First-principles data

* In-Ga-Zn oxide (amorphous, 2:3:1 metal atomic ratio), O atom (bonded to 3 In and 1 Zn; 3.01 Å from the defect) at interstitial H (charge -1; as a hydroxyl; nearest metals Zn at 2.4 Å, In at 2.5 Å, In at 2.5 Å, Ga at 2.7 Å and Ga at 2.7 Å): HSE06 on r2SCAN geometries (remark: such values missed their lab check; a learned potential made the glass; metals trap two of the electrons, and in HSE06 such forms are almost never as stable as charge +1) ¹⁷O quadrupole coupling constant (C_Q) -3.62 MHz
* galena (PbS) in Fm-3m, Li on Pb's site: r2SCAN+rVV10 lithium Bader net charge at a total defect charge of -1 0.91 e